DFT results

## Tl2HgSnTe4 (space group I-42m)
HSE06 hybrid DFT results
hole Fermi surface complexity factor (HSE06): 1.3
hole mass mh along the lowest-mass direction with the HSE06 hybrid functional: 0.30 m₀
HSE06 hole effective mass along the heaviest direction: 1.39 m₀
minimum same-k energy spacing between the topmost valence band and the next near the valence band maximum in HSE06: 0.57 eV
assured hole Fermi surface complexity factor (HSE06): 1.3
assured m*_DOS,h (HSE06): 0.49 m₀